First-principles data

antipolar orthorhombic Pbca ZrO₂ with an aluminum cation fraction of 12.5% and a compensating oxygen-vacancy concentration of 3.12% of O sites, clamped to the polar phase's (001) plane at 0% biaxial strain, in its own lowest orientation, one quasi-random Zr28Al4O62 cell / GGA-PBEsol (remark: not checked against measurements) / energy with respect to the monoclinic-phase film: 69.0 meV per formula unit